{"formula": "ZnO", "case": "F–N complex (FO–NO), charge state 0", "xc": "r²SCAN", "Bader charge of Zn (one atom 1.3 Å from the defect's centre) [e]": 1.18, "Bader charge of Zn (one atom 2.2 Å from the defect's centre) [e]": 1.28, "Bader charge of Zn (mean over 2 atoms 2.6 Å from the defect's centre) [e]": 1.21, "Bader charge of O (mean over 2 atoms 2.8 Å from the defect's centre) [e]": -1.27, "Bader charge of Zn (mean over 2 atoms 3.3 Å from the defect's centre) [e]": 1.28, "Bader charge of Zn (one atom 3.4 Å from the defect's centre) [e]": 1.20}
{"formula": "InGaZnO4", "sg": "P2/m", "case": "vacancy of Ga next to a vacancy of O, Ga and Zn ordered in rows, charge -1, on the O site with 2 Ga at 1.88 to 2.15 Å and 2 Zn at 1.97 Å, atom: Zn with 4 O at 1.92 to 2.12 Å, 2.2 Å from the defect", "xc": "r²SCAN", "Bader charge of Zn (ground state) [e]": 1.29, "change in the Bader charge of Zn (from the perfect crystal) [e]": -0.04}